amorphous SiO2 with 4.1 OH/nm², diethylzinc adsorbed on a full inhibitor layer of (dimethylamino)trimethylsilane (bound by SiMe3(NMe2) + H* → SiC3H9* + C2H7N; 2.8 per nm²), less one molecule per cell,, 1.45 nm² supercell, gas pressure 10 Pa
functional: transition-state theory on HSE06-D3(BJ)//r2SCAN+rVV10
remark: not checked against measurements; one patch of a glass that a learned potential made; the slab has a lower form; with estimated vibrations
log₁₀ of the equilibrium fractional surface coverage of the undissociated molecule at 250 °C, reactions excluded: -6.3

bare W(110), bis(cyclopentadienyl)dimethylhafnium adsorbed on a full inhibitor layer of butanal (bound by butanal → C4H7O* + ½ H2; 4.0 per nm²), 1.48 nm² cell, gas at 10 Pa
functional: transition-state theory on rev-vdW-DF2//r2SCAN+rVV10
remark: not checked against measurements; with estimated vibrations
log₁₀ of the equilibrium fractional surface coverage of the undissociated molecule at 250 °C, reactions excluded: -10.6